formula  space group  case  theory  remark  result
Ru2B3  P63/mmc  -  RPBE  not checked against measurements  squared Drude plasma energy (along a) 24.3 eV²; squared Drude plasma energy (along c) 16.6 eV²
otherwise passivated Si(001)-(2×1):H surface  -  reaction SnCl2(g) → SnCl2* (addition to dangling bonds; the Sn atom bridges the two sites) at the two atoms of one dimer (bare Si and bare Si), cell area 2.36 nm²  rev-vdW-DF2//r2SCAN+rVV10  not checked against measurements; one of the step's bonds has already formed  adsorption energy before reaction (negative if bound) -1.34 eV
amorphous phase of In-Ga-Zn-O with 1:1:4 cation stoichiometry  -  O atom (bonded to 4 Zn; 2.94 Å from the defect) at interstitial H (charge -1; as a hydroxyl; nearest metals Ga at 2.4 Å, Zn at 2.5 Å, Zn at 2.6 Å, Ga at 2.8 Å and Ga at 3.0 Å)  r2SCAN meta-GGA  not checked against measurements; a learned potential made the glass; it may ionize in a larger cell; metals trap two of the electrons, and in HSE06 such forms are almost never as stable as charge +1; without the cell's charged background, about 0.2 eV higher per unit of positive charge; with the core hole its sign may differ  initial-state O 1s binding-energy shift (relative to its element's mean in the defect-free film) -0.28 eV; initial-state O 1s binding-energy shift (relative to the same atom without the defect) -0.12 eV
methylated silica glass (SiCOH) with equal numbers of methyl groups and Si atoms (simulation cell Si22C22O33H66)  -  one N2 molecule, most stable location in one simulation box, center-to-nearest-atom distance in undisturbed glass: 2.39 Å, shortest contact: N···H 2.76 Å  r2SCAN on r2SCAN+rVV10 geometries  not checked against measurements; the glass is a bond-switching model  solution energy (from the free gas, negative if bound) -0.01 eV
reorganized amorphous Si3N4 surface with NH2 and NH terminations after displacement of 2.6 NH2 nm⁻² by Br  -  1.16 nm² supercell  HSE06//r2SCAN+rVV10  one patch of a glass that a learned potential made  shift of the vacuum level from the unmodified surface (against the potential deep in the slab) 0.95 eV
fluorinated monoclinic HfO2(-111), with 18.3 F per nm²  -  reaction Hf(NH3)* + 4 F* → Hf vacancy + HfF4(NH3)(g) at a top Hf atom (originally bonded to already come out onto the surface, 6.3 Å from its site, and has 6 F), in a rebuilt form of the surface, 1.31 nm² cell  r2SCAN+rVV10  not checked against measurements; the surface has many rebuilt forms, and lower ones may exist; the surface is metastable, as it has a lower form  desorption energy of the etch product 3.36 eV
amorphous phase of In-Ga-Zn-O with 1:3:2 cation stoichiometry  -  In atom (bonded to 4 O and 1 H; to 5 O without the defect; 2.07 Å from the defect) at an O vacancy holding one H (charge +1; as H on metal; the missing O was bonded to 1 In, 1 Ga and 1 Zn; nearest metals Zn at 1.8 Å, In at 2.2 Å, Ga at 2.7 Å, Zn at 3.3 Å and Zn at 3.7 Å)  HSE06 on r2SCAN geometries  such values missed their lab check, which had only other elements; a learned potential made the glass; the sign means little, as η is near 1  quadrupole coupling C_Q of ¹¹⁵In -288 MHz
one Cr atom on a free-standing octahedral (1T) HfSe2 monolayer missing one Se atom from the upper face and a nearest Se atom from the lower face  -  adsorption geometry, 46-atom sheet under periodic boundary conditions  r2SCAN+rVV10  the spin state depends on the k-mesh  highest filled level relative to the vacuum (on the atom's side) -4.76 eV; lowest empty level relative to the vacuum (on the atom's side) -4.64 eV
GaP  F-43m  C on P's site at the antiphase boundary on (110), after sliding sideways from the ideal structure, charge -1  HSE06 on r2SCAN geometries (VASP)  not checked against measurements; the reference site may not be converged  segregation energy (on the site nearest the fault plane, negative if bound) -0.065 eV; segregation energy (on the lowest site near the fault, negative if bound) -0.082 eV
[Co(H2O)6]3+ + F- = [CoF(H2O)5]2+ + H2O (aqueous)  -  -  LC-ωPBE-D3(BJ)/SMD//B3LYP-D4 with no outer waters  the same calculation in ωB97M-V/SMD missed its lab check; the method's mean absolute error on like measurements is 8.8 log units  log10 of the binding constant at 25 °C 21.7
the Al adatom on Al-terminated D022 Al3Ti(103)  -  ideal cut, lowest-energy termination  RPBE  not checked against measurements; uses lower magnetic states in which it wasn't relaxed; this ideal face wouldn't be stable in equilibrium  effective formation energy (against the bulk, stoichiometric crystal at 300 °C) -0.14 eV
amorphous gallium zinc oxide with an atomic Ga:Zn ratio of 1:1  -  O atom (bonded to 1 Ga and 3 Zn; 3.98 Å from the defect) at interstitial H (charge -1; as a hydroxyl; nearest metals Ga at 2.4 Å, Ga at 2.5 Å, Zn at 2.5 Å, Ga at 2.7 Å and Ga at 2.9 Å)  LAK on r2SCAN geometries  such values missed their lab check; a learned potential made the glass; metals trap two of the electrons, and in HSE06 such forms are almost never as stable as charge +1; includes a lasting rearrangement of the glass  quadrupole coupling C_Q of ¹⁷O 2.10 MHz
zirconium nitride  Fm-3m  Pt_Zr  optB86b-vdW on r2SCAN geometries  not checked against measurements  solution energy (against bulk Pt and bulk Zr) 5.55 eV
cassiterite (tin dioxide)  -  Ga_Sn–H_i, lowest-energy structure taken separately for each charge  HSEsol  not checked against measurements  transition level above valence band (+1/0) 0.17 eV; pressure coefficient of the transition level's height above the valence band (+1/0) -7 meV/GPa; pressure coefficient of the transition level's depth below the conduction band (+1/0) 60 meV/GPa
bare (0001) face of cobalt  -  reaction Ru(tmm)(CO)3 → Ru(tmm)(CO)2* + CO* (Ru(tmm)(CO)3 = tricarbonyl(trimethylenemethane)ruthenium) at a full inhibitor layer of butanethiol (bound by BuSH → C4H9S* + ½ H2; 6.1 per nm²), less one molecule per cell,, surface cell area 1.47 nm²  rev-vdW-DF2//r2SCAN+rVV10  not checked against measurements; a spectator ligand has slipped on or left its metal  reaction energy (from the separated reactants to the adsorbed products) 0.50 eV
H2O2 on fluorinated α-Al2O3(0001) with 15.3 bridging F/nm²  -  molecular adsorbate, areal density 0.73 nm⁻²  HSE06-D3//r2SCAN+rVV10  not checked against measurements  adsorption energy (negative if bound) -0.19 eV
O-vacancy defect near the interface of an amorphous ZrO2 film on amorphous Al2O3  -  layer: amorphous ZrO2, distance from interface 1: 4.2 Å, bonded atoms: 3 Zr  r2SCAN meta-GGA  one site in one model; shallow levels aren't counted; a nearby site is lower; a lower state of another sort isn't counted; a lower structure may be missing  stable charge with the Fermi level at the VBM of amorphous ZrO2 2 e; stable charge with the Fermi level at the CBM of amorphous ZrO2 -1 e
the reaction WOBr4* → WOBr3* + Br* on W(110)  -  -  harmonic transition-state theory on rev-vdW-DF2  this method missed its lab check on barriers; a bond is so stretched that an adsorbate may be little more than its pieces; no saddle, as the path falls straight to the products; a reactant or product has no intact minimum  log10 of the backward rate constant in s⁻¹ (300 °C, per site at unit coverages) 2.4
Nb in place of Hf at the 180° domain wall on (100) in polar orthorhombic (Pca21) HfO2  -  with the tetragonal pattern kept and the polar layers in register, charge +1, defect at (0, 0, 0) of the non-polar parent's cell, one defect per 51 Å² of wall, wall moving with oxygen staying in its cation tetrahedron  LDA on r2SCAN+rVV10 geometries  not checked against measurements; depends on the cell's width  barrier for the same area of wall without the defect 0.316 eV
gas-phase reaction Al(CH2CHCH2)(C2H5)2 → Al(CH2CHCH2)(C2H5) + C2H5  -  -  a collision-limit estimate on CCSD(T)//PBE0-D3(BJ) with Lindemann falloff  not checked against measurements  log10 of an upper bound on the rate constant in s⁻¹ (300 °C, in 100 Pa of N2) -8.4
wurtzite Al0.67Sc0.33N with La on 16.7% of the cation sites  -  stress-free, one quasi-random Al24Sc16La8N48 cell  DFT (PBEsol)  -  longitudinal sound speed along c at open circuit 7.10 km/s
electron-attachment-induced cleavage of vapor-phase GeH2I2 into neutral GeH2I and the atomic iodine anion  -  -  B2GP-PLYP-D3(BJ)//ωB97X-D3(BJ)  not checked against measurements  thermochemical threshold energy at 0 K -0.18 eV
Mo segregant at the N-terminated Ru(0001)/TiN(111) coincidence interface  -  area per solute 1.01 nm², supercell with 16:13 surface cells, rotation angle 13.9°, in-plane strains in TiN of 0.3% and 0.3%  r2SCAN meta-GGA  this method missed its lab check; an idealized interface, with no sites tried inside the TiN  Rice-Wang change in the work of separation per solute atom (negative if embrittling) (solute on the Ru fracture surface) 0.59 eV; change in the work of separation per area (solute on the Ru fracture surface) 0.09 J/m²
amorphous phase of In-Ga-Zn-O with 1:1:2 cation stoichiometry  -  Zn atom (neighbours O at 1.88, 1.93 and 2.16 Å; H at 1.67 Å; nearest metal In at 3.00 Å; 1.67 Å from the defect) at interstitial H (charge -1; as H on metal; nearest metals Zn at 1.7 Å, Zn at 1.9 Å, In at 2.2 Å, Zn at 2.7 Å and Ga at 3.5 Å)  r2SCAN meta-GGA  such values missed their lab check; a learned potential made the glass; usually not the lowest form at this charge  quadrupole coupling C_Q of ⁶⁷Zn 30.7 MHz; field-gradient asymmetry η 0.41